Calculations on a neutral Fr self-interstitial in FrHO (Cmc2_1) (36 atoms per supercell) with MS1 yield a theoretical largest energy gap near the Fermi level of 3.752 eV and a theoretical electronic gap between occupied and empty levels of 0.000 eV.
With r²SCAN, we obtain for Ga3Al5P8 (Amm2) an a of 3.870 Å, a lattice constant b of 7.739 Å and a c of 21.85 Å.
With HSE06, we obtain for a (010)-oriented surface of Ni2Si (Pmmn) (9.4 Å slab) a vacuum work function of 4.97 eV. Experimentally, Ni2Si (Pnma) has a work function of 4.9 eV.
Calculations on a neutral Ta-site vacancy (site 4 of 4) in Ta15Ru (Pm-3m) (Ru-rich case, periodic cell with 32 atoms) with r²SCAN yield an energy of formation of 3.21 eV.
Calculations on TaMo8 (I4/mmm) with PET-MAD-S 1.6 (machine-learned potential) yield a B_0 of 179 GPa.
Calculations on a neutral Cr-site vacancy (site 2 of 2) in SrCaCr2O8 (I-4m2) (36 atoms per supercell) with r²SCAN+rVV10 yield a total spin moment m_s of the cell of 6 Bohr magnetons and a largest local spin magnetic moment μ_spin of 1.402 Bohr magnetons.
With r²SCAN+rVV10, we obtain for Tl2SnF2BrCl3 (C2) a nearest-neighbor distance averaged over Cl atoms of 2.436 Å and a nearest-neighbor distance averaged over Br atoms of 2.596 Å.
Calculations on a (010)-oriented surface of Pd8GaTe2 (P-1) (12.0 Å slab) with r²SCAN yield a specific surface energy of 0.95 J m-2.
Calculations on P incorporated on the Si sublattice (site 11 of 11) in Ge5Si11 (Cm) (1 out of 22) with HSE06 yield a ΔE_sub of 0.53 eV.
Calculations on AgAu5In2 (C2) with MACE-MPA-0 (machine-learned potential) yield a B_0 of 101 GPa.
Calculations on a (001)-oriented surface of Ni4CuSe8 (F-43m) (4.9 Å slab) with vdW-DF3-opt2 (remark: doubtful: it includes the strain energy of another functional's geometry) yield a specific surface energy of 0.45 J m-2.
Calculations on the (100) surface of Cu2GeSe2Te (Imm2) (8.1 Å film) with PBEsol yield a mean density of states in a window of roughly ±0.2 eV centred on E_F of 0.177 states/eV per atom.
With r²SCAN, we obtain for Cd3S2Te (Cm) an a of 7.449 Å, a lattice constant b of 12.97 Å and a c of 4.320 Å.
With HSE06, we obtain for HfVO4 (C2/m) an a of 12.68 Å, a lattice constant b of 3.859 Å and a c of 6.641 Å.
With MACE-MPA-0+D3(BJ) (machine-learned potential), we obtain for a free-standing 2D crystal of ThOHCl (R-3m) (1-layer slab) an E_f of -2.50 eV per atom.
With r²SCAN, we obtain for Sb incorporated on the Ca sublattice in Sr2CaO3 (Fddd) (1 out of 4) an a of 7.182 Å, a lattice constant b of 10.14 Å, a c of 21.56 Å, a ⟨d_NN⟩ (dopant site, 6-fold coordination) of 2.474 Å and a lattice volume change on a per-atom basis of 1.366 %.